Calculated properties

Task: estimate the r²SCAN on HSE06 geometries result for the complex formed by a magnesium vacancy and a titanium-on-magnesium substitution in rock salt MgO (charge +2, spin 1, about C2v symmetry, nucleus: Mg with 6 O at 2.06 to 2.13 Å, 2.13 Å from the atom with the most spin) (remark: HSE06, which gave the structure, may spread the hole too far).
Answer: magnesium-25 quadrupole coupling constant eQV_zz/h -1.52 MHz and atomic spin population (Voronoi partitioning) -0.009 electrons

Q: What does HSE06 on r²SCAN geometries give for a metal with a share of the trapped electrons at an O vacancy holding one H (charge -1; with two electrons trapped on metals) in a-InGaZnO4 (cooling rate 3 K/ps) (remark: such values missed their lab check, which had only other elements; a learned potential made the glass; some sites may ionize in a larger cell; some sites include a lasting rearrangement of the glass; most sites are probably less stable than at charge +1)?
A: The mean absolute ¹¹⁵In NQCC (C_Q) for the 6 sites with 5 O in the first coordination shell is 209 MHz.

Q: What does transition-state theory on RPBE with r²SCAN+rVV10's prefactor give for a lone aluminum adatom at an A step on Al(111) whose edge has copper in every second site (remark: the same calculation in r2SCAN+rVV10 missed its lab check on barriers; the added element's arrangement is assumed; the prefactor is assumed, and may be tenfold off; only a scale, as the barrier is under 3 kT)?
A: The k_hop,down per path (T = 25 °C) is 2.9e+12 s⁻¹, the k_hop,down per path (T = 100 °C) is 3e+12 s⁻¹, the k_hop,down per path (T = 250 °C) is 3.1e+12 s⁻¹ and the k_hop,down per path (T = 400 °C) is 3.1e+12 s⁻¹.

Task: estimate the rev-vdW-DF2 result for the reaction Ni(CH2CHCH2)(Cp)* + H* → Ni(CH2CHCH2)* + CpH* on Ni-terminated δ-Ni2Si(100) (axes b < a < c) precovered with 7.6 H per nm² (1.05 nm² cell) (remark: the layer rearranges into a higher form than its reference, and a lower one may exist; the barrier may be too low, as DFT didn't follow the whole path; DFT didn't follow the whole path).
Answer: nickel-carbon distance in the activated complex (bond being broken) 2.07 Å, dTS(C-H), forming bond 1.46 Å, abs(ν_imag) at the TS, rigid slab 690 cm^-1, net Bader charge of the adsorbate at the transition state -0.48 e and ΔZPE‡ (forward) -0.04 eV

Q: What does PBEsol on HSE06 geometries give for C on B's site next to a vacancy of N in h-BN (P63/mmc) (at the measured lattice, charge -1, spin 1/2, about C1 symmetry, nucleus: N with 3 B at 1.42 to 1.63 Å, part of the defect, 2.8 Å from the atom with the most spin) (remark: this charge is never the stable one)?
A: The ¹⁴N Fermi contact hyperfine constant is 0.26 MHz, the ¹⁴N anisotropic hyperfine constant b (A∥ = a + 2b) is 0.50 MHz, the CQ(¹⁴N) is -2.42 MHz and the atomic spin population (Voronoi partitioning) is 0.008 electrons.

Q: What does HSE06 give for the complex formed by an aluminum vacancy and an yttrium-on-aluminum substitution in wurtzite AlN (P63mc, #186) (charge 0, spin 3/2, about Cs symmetry, nucleus: N with 3 Al at 1.87 to 1.90 Å and 1 Y at 2.61 Å, 3.46 Å from the atom with the most spin)?
A: The p-orbital spin population in the atom's PAW sphere is 0.133 electrons.

Q: What does r²SCAN give for the fcc Rh Σ3(112)[1-10] symmetric tilt GB with W solute (substituting for Rh, 2.83 solute atoms per nm²) (remark: the solute's site lies off the boundary plane)?
A: The shortest W-Rh contact is 2.61 Å, the q_Bader(W solute) is 1.16 e and the grain boundary expansion relative to the clean boundary, measured along the boundary normal is 0.02 Å.

Q: What does r²SCAN on r²SCAN+rVV10 geometries give for a free-standing (001) slab of polar orthorhombic (Pca21) HfO2 with 6 cation layers (polar axis c, 1×2 cell, with 2 × (OH⁻ added on the positive face and H⁺ added on the negative face), doped with 1 Mg for Hf and 1 O vacancy per 52 Å² cell, dopants in the middle layers) (remark: not checked against measurements; the doped film is only metastable; includes a lasting rearrangement of the host; includes a rearrangement of a face)?
A: The Mg solution energy with rocksalt MgO as source and monoclinic HfO2 as sink is 0.370 eV per Mg.